Computed values

Within PBE0@PBE, a sheet of Sn3PbS2Se2 (+0.75% biaxial strain in its plane) is found to have a theoretical E<sub>g</sub>^dir of 2.358 eV.